Q: What does PBEsol ΔSCF on r2SCAN geometries give for the fluorine-vacancy pair (F_O–v_Sc) in cubic scandium oxide (charge -2, on the Sc site with 6 O at 2.12 Å, atom: F with 3 Sc at 2.11 to 2.24 Å and 2 O at 2.63 to 2.65 Å, part of the defect) (remark: such values missed their lab check, which had only other elements)?
A: The core-level F 1s binding-energy shift (relative to F on O's site at charge +1) is -1.29 eV.

Q: What does RPBE ΔSCF on r2SCAN+rVV10 geometries give for an F atom (bonded to C; one of 6 alike) of intact adsorbed hexafluoroacetylacetone (enol) on bare CoSi2(111), ending in a Si-Co-Si trilayer (coverage 0.91 per nm²) (remark: not checked against measurements)?
A: The core-level F 1s binding-energy shift (relative to F bonded to C in gaseous Hhfac, a mean over 6 such atoms, after adding the adsorbate-free surface's work function) is -2.14 eV.

Q: What does r2SCAN ΔSCF on r2SCAN+rVV10 geometries give for an F atom (in a molecule with no bond to the surface; bonded to C; one of 6 alike) of intact adsorbed hexafluoroacetylacetone (enol) on amorphous SiO2 with 4.1 Si-CH3 per nm² (coverage 0.69 per nm²) (remark: not checked against measurements; one small patch, and a learned potential made the glass; at best metastable, as a reacted form is lower)?
A: The core-level F 1s binding-energy shift (relative to F bonded to C in gaseous Hhfac, a mean over 6 such atoms) is -1.14 eV, the initial-state part of the F 1s shift (relative to F bonded to C in gaseous Hhfac, a mean over 6 such atoms) is -0.40 eV and the final-state (screening) part of the F 1s shift (relative to F bonded to C in gaseous Hhfac, a mean over 6 such atoms) is -0.74 eV.

Task: estimate the PBEsol ΔSCF on r2SCAN geometries result for the aluminum-fluorine pair (Al_La–F_O) in hexagonal lanthanum oxide (charge +1, on the O site with 6 La at 2.73 Å, atom: F with 5 La at 2.56 to 2.88 Å and 6 O at 2.95 to 3.21 Å, part of the defect) (remark: such values missed their lab check, which had only other elements).
Answer: core-level F 1s binding-energy shift (relative to F on O's site at charge +1) -0.31 eV

Q: What does r2SCAN ΔSCF on r2SCAN+rVV10 geometries give for an F atom (in F4Ta; bonded to Ta; one of 2 alike) of reacted TaF5 (split into F4Ta (on Hf and O) and F (on Hf)) on clean monoclinic HfO2(-111) slab (surface coverage 0.76 nm⁻²) (remark: not checked against measurements; other products may be lower)?
A: The core-level F 1s binding-energy shift (relative to F bonded to Ta in gaseous TaF5, a mean over 5 such atoms) is -3.11 eV, the initial-state part of the F 1s shift (relative to F bonded to Ta in gaseous TaF5, a mean over 5 such atoms) is -1.59 eV and the final-state (screening) part of the F 1s shift (relative to F bonded to Ta in gaseous TaF5, a mean over 5 such atoms) is -1.52 eV.

Task: estimate the HSE06 ΔSCF on r2SCAN+rVV10 geometries result for an F atom (bonded to Si of the surface; one of 2 alike) of reacted SF6 (split into F4S (with no bond to the surface) and 2 × F (on Si)) on fluorine-passivated Si(100)-2×1 surface with a single F on every dimer atom (surface coverage 0.85 nm⁻²) (remark: not checked against measurements; other products may be lower).
Answer: core-level F 1s binding-energy shift (relative to F bonded to S in gaseous SF6) -2.71 eV

Task: estimate the RPBE ΔSCF on r2SCAN+rVV10 geometries result for an F atom (bonded to C; one of 6 alike) of intact adsorbed hexafluoroacetylacetone (enol) on Mo(110), with half a layer of O in threefold hollows (2×1) (coverage 0.89 per nm²) (remark: not checked against measurements; at best metastable, as a reacted form is lower).
Answer: core-level F 1s binding-energy shift (relative to F bonded to C in gaseous Hhfac, a mean over 6 such atoms, after adding the adsorbate-free surface's work function) -1.97 eV

Q: What does PBEsol ΔSCF on r2SCAN+rVV10 geometries give for an F atom (bonded to Ti of the surface; F-surface Ti 1.81 Å) of reacted NF3 (split into NO (with O from the slab, with no bond to the surface) and 3 × F (on Ti)) on bare TiO2 anatase (101) surface (surface coverage 0.86 nm⁻²) (remark: not checked against measurements; other products may be lower)?
A: The core-level F 1s binding-energy shift (relative to F bonded to N in gaseous NF3) is -5.30 eV.

Q: What does r2SCAN ΔSCF on r2SCAN+rVV10 geometries give for an F atom (bonded to Cl; accepting an H bond from N; one of 3 alike) of intact adsorbed ClF3 on β-Si3N4(0001) with 6.0 NH2 and 6.0 NH per nm² (coverage 0.67 per nm²) (remark: not checked against measurements; at best metastable, as a reacted form is lower; less sure, as electrons probably drifted into a level that the hole pulls down)?
A: The core-level F 1s binding-energy shift (relative to F bonded to Cl in gaseous ClF3, a mean over 3 such atoms) is -5.15 eV and the final-state (screening) part of the F 1s shift (relative to F bonded to Cl in gaseous ClF3, a mean over 3 such atoms) is -1.93 eV.

Q: What does RPBE ΔSCF on r2SCAN+rVV10 geometries give for an F atom (in F5Mo; bonded to Mo) of the adsorbed product of the step MoF6 → MoF5* + F* on pristine Cu(111) (surface coverage 1.14 nm⁻²) (remark: not checked against measurements; may be in another magnetic state; the product may have lower forms)?
A: The core-level F 1s binding-energy shift (relative to F bonded to Mo in gaseous MoF6, after adding the adsorbate-free surface's work function) is -4.99 eV.

Q: What does HSE06 ΔSCF on r2SCAN+rVV10 geometries give for an F atom (bonded to Ge of the surface; F-surface Ge 1.79 Å) of reacted XeF2 (split into Xe (with no bond to the surface) and 2 × F (on Ge)) on hydrogen-passivated Ge(100)-2×1 surface with a single H on every dimer atom (surface coverage 0.78 nm⁻²) (remark: not checked against measurements; other products may be lower)?
A: The core-level F 1s binding-energy shift (relative to F bonded to Xe in gaseous XeF2) is -2.12 eV.